trigonal Hf₃Ti₃Al₆C₁₀ (P3m1), at p = 10 GPa
functional: r²SCAN
volume per atom: 10.8 Å3/atom

PtPdCo2 (Pmmm)
functional: PET-OMat-S (machine-learned potential)
volume per atom: 13.4 Å3/atom

Sr2HfSnO6 (C2/m), at 3 GPa
functional: optB88-vdW
volume per atom: 13.5 Å3/atom

tetragonal Sr₂HfTiO₆ (P4/mmm)
functional: GGA-PBE
volume per atom: 13.2 Å3/atom